DFT results

- clean NiAl(110) surface, ordered monolayer of the phosphonic acid C11H25O4P (R-PO(OH)2 → RPO3H* + ½ H2, R = 11-hydroxyundecyl), 4.33 × 10¹⁴ molecules/cm², 1 per cell: rev-vdW-DF2 (remark: this kind of calculation missed its lab check; such changes were mostly too negative) work function change upon coating -1.82 eV
- a-In-Ga-O (cation ratio In:Ga = 3:1), In atom (bonded to 5 O; 3.50 Å from the defect) at an O vacancy (charge 0; the missing O was bonded to 3 In and 1 Ga; nearest metals Ga at 1.6 Å, In at 2.0 Å, In at 2.3 Å, In at 2.7 Å and Ga at 3.4 Å): DFT (r2SCAN) (remark: not checked against measurements; a learned potential made the glass; it may ionize in a larger cell; with the core hole its sign may differ) initial-state In 1s core-level shift (CLS) from the mean In binding energy in the defect-free film 0.01 eV, initial-state In 1s core-level shift (CLS) from the same atom's binding energy in the pristine structure 0.03 eV
- wet-etch step in which aqueous F⁻ breaks the Si-Cl bond of Si(SiH₃)₃-Cl (a model cluster for silicon previously etched with a halogen), explicit solvation by 6 further H2O, 1 mol dm⁻³ etchant, by an associative mechanism: ωB97M-V/C-PCM//B3LYP-D4 (remark: this method missed its lab check; rough, as its top isn't a saddle) overall free-energy barrier ΔG‡ (25 °C, largest climb from the reactants or any earlier minimum) 29.8 kJ/mol, log10 k (Eyring, per bond, k in s⁻¹, 25 °C, 1 M etchant) 7.6
- subsurface F interstitial at the Si-terminated TaSi₂(10-12) surface, weakest-bound F at 9.8 atoms/nm² (10/cell), most stable site at 2.15–4.3 Å depth, others still adsorbed: rev-vdW-DF2 (remark: the layer reconstructs the surface, and other reconstructions may be lower; metastable, as a structure with a displaced host atom lies lower) height of the fluorine atom over the uppermost atoms of the pristine surface -3.57 Å, minimum F–Si interatomic distance 1.77 Å, minimum F–Ta interatomic distance 2.26 Å, distance from F to its nearest F neighbor in the adlayer 5.30 Å, atoms-in-molecules (AIM) charge of fluorine -0.95 e